Calculated properties

At the HISS+SOC level, HfRhRuZr (F-43m, no. 216) (remark: doubtful) shows an average vF of 4.686 10⁵ m/s.
At the HSEsol level, HfPo (P63/mmc) (remark: doubtful) shows an average vF of 4.442 10⁵ m/s.
According to r2SCAN, L12 FePd₃ (remark: doubtful) has an average vF of 3.745 10⁵ m/s.
According to r2SCAN, CsS₂Sm (R-3m, no. 166) has an average vF of 0.561 10⁵ m/s, a spin polarisation of the electronic states near the Fermi level of 100 % and a largest single-site spin moment (m_max) of 5.163 μ_B.
At the HSE06 level, InSn (I4₁/amd, no. 141) shows an average vF of 13.60 10⁵ m/s.
According to PBEsol, CrIr (Pmma, no. 51) (remark: doubtful) has an average vF of 3.730 10⁵ m/s.
According to HSE06, TaRh (P4/nmm) (remark: doubtful) has an average vF of 4.490 10⁵ m/s.
According to HSE06, ordered Mg₀.₅Zn₀.₅Sc (P4/mmm, no. 123) (remark: doubtful) has an average vF of 2.971 10⁵ m/s.
According to PBEsol, CaRuY₂ (P4/mmm, no. 123) (remark: doubtful) has an average vF of 2.596 10⁵ m/s.
At the mBEEF level, BaGeRhSr (R3m, no. 160) (remark: doubtful) shows an average vF of 2.374 10⁵ m/s.
At the r2SCAN+SOC level, La2IrAg (R-3m) shows an average vF of 3.682 10⁵ m/s.